Na₃OCN in No. 99 was studied in the Bethe-Salpeter equation (on r2SCAN's bands), where its BSE binding energy of the lowest singlet exciton equals 1.177 eV, its splitting between the lowest singlet and the lowest bright exciton equals 0.000 meV, its first bright exciton's total oscillator strength equals 2.66 per nm³ and its exciton singlet–triplet splitting equals 202.4 meV.

SnCaRb₂F₆ in No. 225 was studied in the Bethe-Salpeter equation (on r2SCAN's bands), where its BSE binding energy of the lowest singlet exciton equals 1.500 eV, its splitting between the lowest singlet and the lowest bright exciton equals 0.000 meV, its first bright exciton's total oscillator strength equals 7.49 per nm³, its oscillator strength f of the lowest-energy bright exciton, maximized over light polarization equals 7.5 per nm³ and its exciton singlet–triplet splitting equals 1363.6 meV.

Within the Bethe-Salpeter equation (on r2SCAN's bands), perovskite MgNaH₃ is found to have a BSE binding energy of the lowest singlet exciton of 0.590 eV.

LiZn2BO4 in Pmc21 was studied in the Bethe-Salpeter equation (on r2SCAN's bands), where its BSE binding energy of the lowest singlet exciton equals 0.446 eV, its splitting between the lowest singlet and the lowest bright exciton equals 0.000 meV, its energy spacing from the lowest singlet exciton (S1) to the first nondark one equals 0.000 meV, its first bright exciton's total oscillator strength equals 0.56 per nm³ and its oscillator strength f of the lowest-energy bright exciton, maximized over light polarization equals 1.7 per nm³.

Al₅AsO₉ in No. 36 (gap: G0W0) was studied in the Bethe-Salpeter equation (on r2SCAN's bands), where its BSE binding energy of the lowest singlet exciton equals 1.564 eV, its splitting between the lowest singlet and the lowest bright exciton equals 0.000 meV, its energy spacing from the lowest singlet exciton (S1) to the first nondark one equals 0.000 meV, its first bright exciton's total oscillator strength equals 0.89 per nm³, its oscillator strength f of the lowest-energy bright exciton, maximized over light polarization equals 2.7 per nm³ and its exciton singlet–triplet splitting equals 1171.9 meV.